- HF on the bare In₀.₅Ga₀.₅As(110) surface, coverage 0.69 per nm², intact: RPA+rSE@PBEsol//r²SCAN+rVV10 (remark: not checked against measurements; the alloy is an ordered stand-in) adsorbate binding energy Eb (more negative = stronger binding) -0.55 eV